First-principles data

- Mg2ZnHgTe4 (Amm2): PET-MAD-S 1.6 (machine-learned potential) shear sound speed (polycrystalline) 1.716 km/s, Debye characteristic temperature from elastic data 178.9 K
- tetragonal GdCdAsO (#129), (001) biaxial strain, ε = -0.8%: hybrid DFT (HSE06) maximum local spin moment 6.850 μ_B
- Y2Ni3 (Cmce), on the lattice of Sc2Ni3: DFT (LDA) DOS near EF (about ±0.2 eV) 0.570 states/eV per atom
- cubic Pb2HfSnO6 (#225): hybrid DFT (HSE06) (remark: doubtful: it includes the strain energy of another functional's geometry) formation energy per atom -1.95 eV per atom
- monoclinic CsRbAu6Se4 (#8): DFT (PBEsol) formation energy per atom -0.29 eV per atom
- Re2Sn2S7Se (P3m1): PBEsol+SOC total magnetic moment per atom 0.14 μB/atom
- monoclinic Ba2Y2O5 (#14): SevenNet-l3i5 (machine-learned potential) (remark: doubtful: the cell's symmetry or starting geometry may have kept it from a lower structure) formation energy per atom -2.92 eV per atom
- monoclinic C6N6O3 (#4), pressure: 6 GPa: rVV10 mean atomic volume 10.3 Å3/atom
- orthorhombic MoVSi (#62): mBEEF DOS near EF (about ±0.4 eV) 0.635 states/eV per atom
- orthorhombic HfTi2Ga4 (#71), pressure: 4 GPa: OFR2 theoretical energy gap 0.00 eV
- trigonal Li2Ta2SeS3 (#156): WC electron effective mass 0.46 m_0
- rhombohedral Pb5HgSSe5 (#146): DFT (PBEsol) directional harmonic mean hole mass ⟨1/mh*⟩⁻¹ 0.251 m_0
- cubic TiCo5 (#216): DFT (PBEsol) (remark: doubtful) mean atomic volume 11.4 Å3/atom
- tetragonal Ta4V2FeCo (#123): DFT (PBEsol) formation energy per atom -0.13 eV per atom
- tetragonal Hf3Au5 (#123): SevenNet-0 (machine-learned potential) softest optical mode frequency at q = 0 (negative if unstable) 24.41 cm^-1
- tetragonal BaZn2Bi2 (#139), +1% axial strain in the [110] direction: DFT (r2SCAN) theoretical energy gap 0.00 eV